Simulation summary

gamma-titanium aluminide [No. 123], Fe substituting for Al (Fe$_{\mathrm{Al}}$), 1 in 16 by optPBE-vdW -> density of states within about 0.4 eV of the Fermi level 0.896 states/eV per atom
Cu$_{3}$AsS$_{4}$ [No. 215] by GGA-PBEsol -> density of states within about 0.4 eV of the Fermi level 0.370 states/eV per atom
La-Pt-Zn-Ga compound La$_{2}$PtZn$_{3}$Ga$_{4}$ [No. 115], neutral interstitial Zn (Zn$_{\mathrm{i}}$), 30-atom cell by rev-vdW-DF2 -> density of states within about 0.4 eV of the Fermi level 0.361 states/eV per atom
Ti-Ta-W compound TiTa$_{2}$W$_{5}$ [No. 139] by r2SCAN+SOC -> density of states within about 0.4 eV of the Fermi level 0.825 states/eV per atom
Pd9In2Sb [P4/mmm], neutral In-on-Pd antisite (site 4 of 4), 24-atom cell by GGA-PBEsol -> density of states within about 0.4 eV of the Fermi level 0.350 states/eV per atom
ZrTi$_{2}$PdO (zirconium titanium palladium oxide) [No. 140] by HSE -> density of states within about 0.4 eV of the Fermi level 0.545 states/eV per atom
La-Ir-In-Ga compound La$_{2}$Ir$_{4}$InGa$_{3}$ [No. 115], Ru substituting for Ir (Ru$_{\mathrm{Ir}}$) (site 1 of 3), 5% Ru by HSE -> density of states within about 0.4 eV of the Fermi level 0.348 states/eV per atom
LaSnSe (lanthanum tin selenide) [No. 129] by r2SCAN+SOC -> density of states within about 0.4 eV of the Fermi level 0.433 states/eV per atom
TaMo4S6Se4 [Cm], Bi substituting for Se (site 2 of 4), 1 in 8 by MVS -> density of states within about 0.4 eV of the Fermi level 0.293 states/eV per atom
MgAg$_{5}$Bi$_{2}$Se$_{8}$ (magnesium silver bismuth selenide) [No. 111], middle pair by SG4 -> density of states within about 0.4 eV of the Fermi level 0.549 states/eV per atom
Pd$_{3}$Pt$_{3}$GeSi$_{2}$ [No. 143], neutral Pt vacancy (V$_{\mathrm{Pt}}$), 27-atom cell by GGA-PBEsol -> density of states within about 0.4 eV of the Fermi level 0.242 states/eV per atom
IrGe$_{2}$ (iridium germanide) [No. 225], neutral Ir vacancy (V$_{\mathrm{Ir}}$), 24-atom cell by LAK -> density of states within about 0.4 eV of the Fermi level 0.409 states/eV per atom
Sc3Cu4Ge4 [C2/m] by HSE12s -> density of states within about 0.4 eV of the Fermi level 0.182 states/eV per atom
FeAlSi (iron aluminum silicide) [No. 107] by mTASK -> density of states within about 0.4 eV of the Fermi level 0.139 states/eV per atom, spin polarisation near the Fermi level 90.43 %, largest spin moment on one atom 1.405 μB
NbS (niobium monosulfide) [No. 156], Y substituting for Nb (Y$_{\mathrm{Nb}}$), 1 in 18 by r²SCAN -> density of states within about 0.4 eV of the Fermi level 0.577 states/eV per atom
TaZrS$_{2}$Te$_{2}$ [No. 156] by rVV10 -> density of states within about 0.4 eV of the Fermi level 0.508 states/eV per atom
α-tantalum hemicarbide [No. 164] by HSE -> density of states within about 0.4 eV of the Fermi level 0.181 states/eV per atom
Ta$_{4}$VMoC$_{4}$ (tantalum vanadium molybdenum carbide) [No. 2], Sc substituting for Ta (Sc$_{\mathrm{Ta}}$) (site 2 of 2), 1 in 12 by GGA-PBEsol -> density of states within about 0.4 eV of the Fermi level 0.500 states/eV per atom
Pd-Au-Sn compound Pd$_{8}$AuSn$_{6}$ [No. 148] by GGA-PBEsol -> density of states within about 0.4 eV of the Fermi level 0.383 states/eV per atom
Sc6Pd5In [C2/m] by TM -> density of states within about 0.4 eV of the Fermi level 0.721 states/eV per atom
CaCu6Sb4 [P3], neutral Sb vacancy (9-fold site), 33-atom cell by r²SCAN -> density of states within about 0.4 eV of the Fermi level 0.354 states/eV per atom
theta-tantalum nitride, H substituting for N (H$_{\mathrm{N}}$), 12.5% H by r²SCAN -> density of states within about 0.4 eV of the Fermi level 0.311 states/eV per atom
Ca-Ag-In compound CaAg$_{2}$In$_{2}$ [No. 69], Sc substituting for Ca (Sc$_{\mathrm{Ca}}$), 1 in 6 by GGA-PBEsol -> density of states within about 0.4 eV of the Fermi level 0.443 states/eV per atom
Ba-Pd-Cu-Zn compound Ba$_{4}$PdCuZn$_{2}$ [No. 187], Ga substituting for Zn (Ga$_{\mathrm{Zn}}$) (next to 3 Pd), 1 in 8 by vdW-DF3-opt1 -> density of states within about 0.4 eV of the Fermi level 0.864 states/eV per atom
Yb-Cu-Cd compound YbCu$_{4}$Cd [No. 216], neutral Cd antisite on the Yb site (Cd$_{\mathrm{Yb}}$), 24-atom cell by GGA-PBEsol (remark: doubtful) -> density of states within about 0.4 eV of the Fermi level 0.411 states/eV per atom
orthorhombic copper germanium selenide [No. 44] by GGA-PBEsol -> density of states within about 0.4 eV of the Fermi level 0.198 states/eV per atom
Sc2IrAl [Fm-3m] by GGA-PBEsol -> density of states within about 0.4 eV of the Fermi level 0.419 states/eV per atom
Cr-Fe-Co compound CrFeCo$_{2}$ [No. 119] by GGA-PBEsol (remark: doubtful) -> density of states within about 0.4 eV of the Fermi level 1.220 states/eV per atom, spin polarisation near the Fermi level -22.17 %, largest spin moment on one atom 1.832 μB
Au-Ag-Zn compound Au$_{2}$Ag$_{5}$Zn$_{4}$ [No. 12], Ni substituting for Zn (Ni$_{\mathrm{Zn}}$) (next to 7 Ag, 2 Au and 3 Zn), 1 in 12 by GGA-PBEsol -> density of states within about 0.4 eV of the Fermi level 0.294 states/eV per atom
TaIrSi (tantalum iridium silicide) [No. 62], Ti substituting for Ta (Ti$_{\mathrm{Ta}}$), 1 in 8 by r2SCAN+SOC -> density of states within about 0.4 eV of the Fermi level 0.333 states/eV per atom
Rh-Ni-Al compound RhNi$_{3}$Al$_{4}$ [No. 123], Co substituting for Ni (Co$_{\mathrm{Ni}}$) (site 1 of 2), 1 in 12 by r2SCAN+rVV10 -> density of states within about 0.4 eV of the Fermi level 0.472 states/eV per atom
PtPd$_{3}$As (platinum palladium arsenide) [No. 12] by r²SCAN -> density of states within about 0.4 eV of the Fermi level 0.478 states/eV per atom